DFT results

1. gaseous SeCl(OH): PBE0-D3(BJ) d_Se-Cl (central atom-ligand bond) 2.161 angstrom, d_Se-O (central atom-ligand bond) 1.773 angstrom, IAO charge on the central Se 0.54 e, net Bader charge on the Se center 0.82 e
2. gaseous SeCl2, name: selenium dichloride: ωB97X-D3(BJ) selenium–chlorine distance (centre to ligand) 2.140 angstrom, Cl–Se–Cl interatomic angle 101 degrees
3. gaseous SeCl(hmds), hmds: bis(trimethylsilyl)amido: PBE0-D3(BJ) d_Se-Cl (central atom-ligand bond) 2.212 angstrom, d_Se-N (central atom-ligand bond) 1.803 angstrom, IAO charge on the central Se 0.43 e, net Bader charge on the Se center 0.68 e
4. gaseous SeCl(OEt): PBE0-D3(BJ) d_Se-Cl (central atom-ligand bond) 2.170 angstrom, d_Se-O (central atom-ligand bond) 1.761 angstrom, IAO charge on the central Se 0.53 e, net Bader charge on the Se center 0.82 e